Compound	Space group	System	Method	Remark	Result
YSc2InN4	Pmmm	neutral N interstitial, 32-atom cell, from the pure elements	DFT (PBEsol)	-	E_f 2.23 eV
VTiO4(100) surface	I4_1md, #109	d_slab = 9.7 Å	r2SCAN+D3(BJ)	-	net spin moment 0.17 μB per atom
InAu4Sc2Mg	R-3m, #166	V_{In}⁰, pure-element reservoirs, 32-atom supercell	PET-OMat-S (machine-learned potential)	-	E_f 1.57 eV
AlPd6Hf	P4/mmm, #123	Ag_{Pd} (next to 4 Hf and 8 Pd), 1 of 24 replaced	r2SCAN meta-GGA	-	a 3.968 angstrom; c lattice constant 7.737 angstrom; average distance from the dopant site to its 12 nearest neighbors 2.820 angstrom; volumetric strain based on volume per atom 0.445 %
SnZn2GeP4	I-4, #82	-	r2SCAN meta-GGA	-	a 5.548 angstrom; c lattice constant 11.04 angstrom
ZnRh3W2	P4/mmm, #123	Zn_{Rh}⁰ (next to 4 Rh, 4 W and 4 Zn), cell size N_atoms = 24	DFT (PBEsol)	-	electronic density of states near the Fermi level (within about 0.4 eV) 0.501 states/eV per atom
Au2Zn2In	I4/mmm	(100) surface, 9.2 Å film	HSE06 hybrid DFT	-	computed band gap 0.00 eV
SnSi4C3Ge2	P3m1, #156	C_{Ge}⁰ (site 1 of 2), cell size N_atoms = 30	r2SCAN meta-GGA	-	average outward displacement of the defect's nearest neighbors -0.316 angstrom; maximum change in position of a host atom 0.342 angstrom
Sc8Se	P-62m, #189	Sc_{i}⁰, cell size N_atoms = 27	r2SCAN meta-GGA	-	maximum change in position of a host atom 0.792 angstrom
TiSn2TaS8	P2/m	sheet, 1 layer	rVV10	doubtful: the cells may differ in a second way, such as a distortion that only some of them made, so their differences needn't come from the stated change	electronic density of states near the Fermi level (within about 0.2 eV) 0.226 states/eV per atom
Zn2RhIr2Y3Mg(010) surface	Amm2, #38	d_slab = 6.2 Å	PET-MAD-S 1.6 (machine-learned potential)	-	surface energy σ 1.58 J m-2
Al3Pd2RhZr3(10-10) surface	P-62m, #189	d_slab = 12.4 Å	BEEF-vdW	-	work function φ 3.91 eV
Cu4PtIr3	C2/m, #12	Ag_{Ir} (next to 8 Cu, 2 Ir and 2 Pt), x_Ag = 16.7%	TPSS	-	electronic density of states near the Fermi level (within about 0.4 eV) 0.896 states/eV per atom
Ga3AlCu4Se2Te6	P1, #1	-	MACE-MPA-0 (machine-learned potential)	-	bulk elastic modulus 47 GPa
C14 NbCo2	P63/mmc	Ta substituting for Nb, 1 in 12	r2SCAN meta-GGA	-	a 4.791 angstrom; c lattice constant 7.892 angstrom; average distance from the dopant site to its 16 nearest neighbors 2.843 angstrom; volumetric strain based on volume per atom -0.155 %
In2MgSr8(010) surface	Immm, #71	d_slab = 9.6 Å	r2SCAN meta-GGA	-	computed band gap 0.00 eV